Task: estimate the r²SCAN+rVV10 result for Bi_6 on clean ZrN(100) (most stable flat-lying geometry) (remark: the flat form isn't level).
Answer: shortest Bi-Bi distance in the cluster 3.00 angstrom, min. distance to a surface nitrogen atom 2.32 angstrom, total Bader charge of the cluster -2.10 e, net Hirshfeld spin moment of the cluster 0.0 μ_B and adhesion energy from a single-point free-cluster reference at the supported geometry (positive if bound) 10.64 eV

Task: estimate the r²SCAN+rVV10 result for a cluster of 6 Bi atoms on Mo(110) precovered with 0.5 ML of O at threefold sites in a (2×1) pattern (most stable structure that is 3D or stands on the surface).
Answer: shortest Bi-Bi distance in the cluster 3.03 angstrom, min. distance to a surface molybdenum atom 2.80 angstrom, total Bader charge of the cluster 0.44 e, net Hirshfeld spin moment of the cluster 0.0 μ_B and adhesion energy from a single-point free-cluster reference at the supported geometry (positive if bound) 8.89 eV